DFT results

With r²SCAN molecular dynamics, we obtain for one impact of a neutral 25 eV Ne atom on Si(100)-(2×1), with one Cl on each dimer atom (incident along the normal, aimed at a point 0.1 Å from the highest Si atom, on a line that passes 0.75 Å from Cl 1.9 Å above the top and 0.10 Å from Si at the top, slab at 0 K, depths below the host's highest atom, negative above it) (remark: one trajectory, not a mean) a potential energy gain after 27.2 fs of 2.48 eV, a potential energy gain after 36.2 fs of 7.94 eV, a potential energy gain after 65 fs of 9.03 eV, a potential energy gain after 94.9 fs of 12.75 eV, a potential energy gain after 118.9 fs of 15.41 eV and a potential energy gain after 160.9 fs of 15.14 eV.